gaseous MnEt(CO)5⁺, doublet, cation of: pentacarbonyl(ethyl)manganese by ωB97X-D3(BJ) => distance from the Mn centre to the nearest ligand C atom 1.878 Å, longest centre–ligand distance r_max(Mn–C) 2.158 Å, smallest angle subtended at manganese by two bonded carbon atoms 74 deg, max. bond angle C-Mn-C 179 deg